crystal, system, theory, remark, result
reaction Ru(cymene)(chd)* → Ru(cyclo[C(C(CH3)2)CHCHC(CH3)CHCH])(chd)* + H* on Ru(0001) precovered with 5.7 NH per nm², "1.59 nm² cell, chd: 1,3-cyclohexadiene, cymene: p-cymene", r2SCAN+rVV10//rev-vdW-DF2, "the same calculation in rev-vdW-DF2 missed its lab check on clean surfaces' barriers; the barrier may be too high, as the path starts above the reactants' lowest state; any barrier to entering the layer is left out", energy of the transition state relative to the gas-phase reactant -0.77 eV
MoOCl₄* dissociation to MoCl₄* + O* on Cl/Mo(110) with 5.3 Cl atoms/nm², periodic surface cell of 1.12 square nanometres, rev-vdW-DF2, "this method missed its lab check on clean surfaces' barriers; the saddle has no imaginary mode on a rigid slab; the layer rearranges into a higher form than its reference, and a lower one may exist; the barrier may be too low, as DFT didn't follow the whole path", "energy of the transition state relative to the gas-phase reactant -4.11 eV; energy of the transition state less that on the clean surface, both relative to the gas 1.81 eV"